Simulation summary

transition-state theory on HSE06-D3(BJ)//r²SCAN+rVV10 predicts that the reaction O-H* + Si3H8 → O-SiH2(SiH3)* + SiH4 (first ligand exchange) on amorphous SiO2 with a surface OH density of 4.1 nm⁻² (in-plane supercell area of 1.45 nm²) (remark: r2SCAN+rVV10 missed its lab check on barriers; one patch of a glass that a learned potential made) has a log10 of the rate of crossing the barrier in s⁻¹ (from the gas at 1 Torr, per free site, 100 °C) of -14.7, a log10 of the rate of crossing the barrier in s⁻¹ (from the gas at 1 Torr, per free site, 200 °C) of -11.7, a log10 of the rate of crossing the barrier in s⁻¹ (from the gas at 1 Torr, per free site, 300 °C) of -9.6, a log10 of the rate of crossing the barrier in s⁻¹ (from the gas at 1 Torr, per free site, 400 °C) of -8.2, a log10 of the rate constant of crossing the barrier in s⁻¹ (from the adsorbed state, 100 °C) of -13.0 and a log10 of the rate constant of crossing the barrier in s⁻¹ (from the adsorbed state, 200 °C) of -7.7.
transition-state theory on HSE06-D3(BJ)//r²SCAN+rVV10 predicts that the etch step (*Si)(*SiF)2SiF + HCl(g) → (*Si)(*SiF)SiClF + *SiHF (HCl breaking the Si-Si chain bond) on (110) surface of silicon with every outermost atom terminated by a single fluorine atom (simulation cell of 1.25 nm²) (remark: r2SCAN+rVV10 missed its lab check on barriers) has a log10 of the rate of crossing the barrier in s⁻¹ (from the gas at 1 Torr, per free site, 25 °C) of -28.0, a log10 of the rate of crossing the barrier in s⁻¹ (from the gas at 1 Torr, per free site, 250 °C) of -14.8, a log10 of the rate of crossing the barrier in s⁻¹ (from the gas at 1 Torr, per free site, 600 °C) of -7.6, a log10 of the rate constant of crossing the barrier in s⁻¹ (from the adsorbed state, 25 °C) of -21.4 and a log10 of the rate constant of crossing the barrier in s⁻¹ (from the adsorbed state, 250 °C) of -7.2.
transition-state theory on rev-vdW-DF2//r²SCAN+rVV10 predicts that the etch step (*Ge)GeF3 + HF(g) → *GeH + GeF4(g) (HF breaking the last Ge-Ge back bond) on (111) surface of germanium with every outermost atom terminated by a single hydrogen atom (simulation cell of 1.25 nm²) (remark: r2SCAN+rVV10 missed its lab check on barriers) has a log10 of the rate of crossing the barrier in s⁻¹ (from the gas at 1 Torr, per free site, 25 °C) of -23.7, a log10 of the rate of crossing the barrier in s⁻¹ (from the gas at 1 Torr, per free site, 250 °C) of -12.5, a log10 of the rate of crossing the barrier in s⁻¹ (from the gas at 1 Torr, per free site, 600 °C) of -6.4, a log10 of the rate constant of crossing the barrier in s⁻¹ (from the adsorbed state, 25 °C) of -19.3, a log10 of the rate constant of crossing the barrier in s⁻¹ (from the adsorbed state, 250 °C) of -5.9 and a log10 of the rate constant of crossing the barrier in s⁻¹ (from the adsorbed state, 600 °C) of 1.2.